Computed values

r2SCAN meta-GGA predicts that K2PtF8 (space group C2/m) has a magnitude of the Pt spin magnetic moment with spin-orbit coupling of 0.27 Bohr magnetons.
r2SCAN meta-GGA predicts that La2Ni3IrAs4 (space group P-4m2) has a magnitude of the Ir spin magnetic moment with spin-orbit coupling of 0.37 Bohr magnetons and a spin contribution to the total magnetic moment with SOC of 1.15 μB per formula unit.
r2SCAN meta-GGA gives FePt4Cu3 (space group P4/mmm) a magnitude of the Fe spin magnetic moment with spin-orbit coupling of 3.47 Bohr magnetons, a magnitude of the Pt spin magnetic moment with spin-orbit coupling of 0.18 Bohr magnetons and a spin contribution to the total magnetic moment with SOC of 4.17 μB per formula unit.
r²SCAN+U gives PbCrF4 (space group I4/mcm) a magnitude of the Cr spin magnetic moment with spin-orbit coupling of 3.06 Bohr magnetons and a spin contribution to the total magnetic moment with SOC of 4.00 μB per formula unit.
r2SCAN meta-GGA predicts that MgTi2MnIr2Ga2 (space group P-4m2) has a magnitude of the Mn spin magnetic moment with spin-orbit coupling of 3.81 Bohr magnetons.
r2SCAN meta-GGA gives MnRh5Ir2 (space group I4/mmm) a magnitude of the Mn spin magnetic moment with spin-orbit coupling of 3.75 Bohr magnetons, a magnitude of the Ir spin magnetic moment with spin-orbit coupling of 0.19 Bohr magnetons and a spin contribution to the total magnetic moment with SOC of 3.08 μB per formula unit.
r2SCAN meta-GGA gives RbUOsO6 (space group Imma) a magnitude of the Os spin magnetic moment with spin-orbit coupling of 0.94 Bohr magnetons and a spin contribution to the total magnetic moment with SOC of 0.06 μB per formula unit.
r²SCAN+rVV10 predicts that CsCuNpSe3 (space group Cmcm) has a magnitude of the Np spin magnetic moment with spin-orbit coupling of 2.91 Bohr magnetons.
r2SCAN meta-GGA predicts that HfCo5 (space group P6/mmm) has a magnitude of the Hf spin magnetic moment with spin-orbit coupling of 0.35 Bohr magnetons and a spin contribution to the total magnetic moment with SOC of 7.52 μB per formula unit.
r2SCAN meta-GGA gives TiNbRhAu (space group P4mm) a magnitude of the Ti spin magnetic moment with spin-orbit coupling of 0.47 Bohr magnetons and a spin contribution to the total magnetic moment with SOC of 0.60 μB per formula unit.
r²SCAN+rVV10 gives K3Bi2PuTe6 (space group C2/m) a magnitude of the Pu spin magnetic moment with spin-orbit coupling of 4.78 Bohr magnetons.
r²SCAN+rVV10 gives Tl3BiPu2S6 (space group C2/m) a magnitude of the Pu spin magnetic moment with spin-orbit coupling of 4.53 Bohr magnetons.